Formula  Case  Theory  Remark  Result
3-atom Mo cluster on β-Si3N4(10-10) with 4.5 NH2 and 4.5 NH per nm²  lowest-energy geometry found, no chemical reaction with the support  r2SCAN+rVV10  this method missed its lab check; may include a change of the surface itself; rests on an intact structure that is metastable against reacting with the surface  island binding energy per atom with respect to well-separated adatoms (> 0 if bound) 1.68 eV; detachment energy of one atom to an isolated adatom 2.17 eV; energy per metal atom referenced to the bulk phase of the metal 3.58 eV; average binding energy per atom of the supported cluster, free-atom reference (positive = bound) 2.41 eV
a 5-atom Pd cluster on monolayer MoS2  lowest form found, unreacted with the surface  DFT (PBEsol)  the same calculation in r2SCAN+rVV10 missed its lab check  island binding energy per atom with respect to well-separated adatoms (> 0 if bound) 0.24 eV; detachment energy of one atom to an isolated adatom 0.33 eV; energy per metal atom referenced to the bulk phase of the metal 1.42 eV; average binding energy per atom of the supported cluster, free-atom reference (positive = bound) 3.02 eV; binding energy relative to separate adsorbed clusters of 3 and 2 atoms (positive if bound) 0.57 eV
5-atom antimony nucleus on the clean GaN(10-10) surface  lowest-energy geometry found, no chemical reaction with the support  rev-vdW-DF2  the same calculation in r2SCAN+rVV10 missed its lab check; a larger cell may hold a lower, longer shape  island binding energy per atom with respect to well-separated adatoms (> 0 if bound) 1.02 eV; detachment energy of one atom to an isolated adatom 1.13 eV; average binding energy per atom of the supported cluster, free-atom reference (positive = bound) 3.46 eV; binding energy relative to separate adsorbed clusters of 3 and 2 atoms (positive if bound) 1.48 eV
2-atom indium nucleus on the clean ZrN(100) surface  lowest-energy geometry found, no chemical reaction with the support  DFT (PBEsol)  the same calculation in r2SCAN+rVV10 missed its lab check  island binding energy per atom with respect to well-separated adatoms (> 0 if bound) 0.32 eV; detachment energy of one atom to an isolated adatom 0.65 eV; average binding energy per atom of the supported cluster, free-atom reference (positive = bound) 2.69 eV
a 6-atom Pt cluster on monolayer WSe2  lowest form found, unreacted with the surface  rev-vdW-DF2  the same calculation in r2SCAN+rVV10 missed its lab check; the program warned about an electronic state  island binding energy per atom with respect to well-separated adatoms (> 0 if bound) 1.25 eV; detachment energy of one atom to an isolated adatom 1.87 eV; energy per metal atom referenced to the bulk phase of the metal 1.98 eV; average binding energy per atom of the supported cluster, free-atom reference (positive = bound) 3.92 eV; binding energy relative to separate adsorbed clusters of 4 and 2 atoms (positive if bound) 2.79 eV; binding energy relative to separate adsorbed clusters of 3 and 3 atoms (positive if bound) 2.88 eV
a 5-atom Sn cluster on bare β-Mo2N(001)  lowest form found, unreacted with the surface  DFT (PBEsol)  the same calculation in r2SCAN+rVV10 missed its lab check  island binding energy per atom with respect to well-separated adatoms (> 0 if bound) -0.11 eV; detachment energy of one atom to an isolated adatom -0.04 eV; binding energy relative to separate adsorbed clusters of 3 and 2 atoms (positive if bound) 0.61 eV
Bi_5 on clean tetragonal W2N(001) (β-Mo2N structure)  lowest-energy geometry found, no chemical reaction with the support  DFT (PBEsol)  the same calculation in r2SCAN+rVV10 missed its lab check; a much lower form may have been missed; the surface is metastable, as it has a lower form  island binding energy per atom with respect to well-separated adatoms (> 0 if bound) -0.49 eV; detachment energy of one atom to an isolated adatom -0.28 eV; average binding energy per atom of the supported cluster, free-atom reference (positive = bound) 4.32 eV
a 4-atom Mo cluster on α-cristobalite SiO2(101) with 4.9 Cl per nm²  lowest form found, unreacted with the surface  HSE06+D3(BJ)//r2SCAN+rVV10  the same calculation in r2SCAN+rVV10 missed its lab check; a much lower form may have been missed; rests on an intact structure that is metastable against reacting with the surface  island binding energy per atom with respect to well-separated adatoms (> 0 if bound) 1.82 eV; average binding energy per atom of the supported cluster, free-atom reference (positive = bound) 2.22 eV; binding energy relative to separate adsorbed clusters of 2 and 2 atoms (positive if bound) 2.89 eV
Ta_4 on graphene  lowest-energy geometry found, no chemical reaction with the support  r2SCAN+rVV10  this method missed its lab check  island binding energy per atom with respect to well-separated adatoms (> 0 if bound) 2.97 eV; detachment energy of one atom to an isolated adatom 4.37 eV; energy per metal atom referenced to the bulk phase of the metal 3.58 eV; average binding energy per atom of the supported cluster, free-atom reference (positive = bound) 4.73 eV; binding energy relative to separate adsorbed clusters of 2 and 2 atoms (positive if bound) 6.03 eV
cluster of 2 Au atoms on a 4H-SiC(0001) surface whose top-layer Si atoms are each terminated by a single H  lowest energy found, reactions with the surface allowed  rev-vdW-DF2  the same calculation in r2SCAN+rVV10 missed its lab check; it reacts with the surface, and a lower structure may well be missing  island binding energy per atom with respect to well-separated adatoms (> 0 if bound) 1.05 eV; energy per metal atom referenced to the bulk phase of the metal 1.29 eV; average binding energy per atom of the supported cluster, free-atom reference (positive = bound) 2.08 eV
3-atom Pt cluster on H-passivated Si(111) with one H per surface Si atom  lowest energy found, reactions with the surface allowed  DFT (PBEsol)  the same calculation in r2SCAN+rVV10 missed its lab check; it reacts with the surface, and a lower structure may well be missing  island binding energy per atom with respect to well-separated adatoms (> 0 if bound) 0.26 eV; energy per metal atom referenced to the bulk phase of the metal 0.90 eV
a 3-atom Rh cluster on bare InP(110)  lowest form found, including any reaction with the surface  r2SCAN+rVV10  this method missed its lab check; an atom lies within the surface; it reacts with the surface, and a lower structure may well be missing  island binding energy per atom with respect to well-separated adatoms (> 0 if bound) 1.06 eV; energy per metal atom referenced to the bulk phase of the metal 0.45 eV; average binding energy per atom of the supported cluster, free-atom reference (positive = bound) 5.34 eV